First-principles data

Cu (space group Fm$\bar{3}$m), substitutional-interstitial Mg-H pair (Mg on the Cu site), 108-site supercell, 3.09 Å apart, sharing 3 host neighbours, H beside 6 Cu
functional: r²SCAN
V$_{rel}$(pair) − ΣV_rel(isolated defects): 0.3 Å^3
greatest distance moved by a host atom: 0.07 angstrom
Bader charge on Mg: 1.53 e
shortest magnesium-copper distance: 2.57 angstrom
Mg off-site displacement: 0.02 angstrom
Bader charge on H: -0.28 e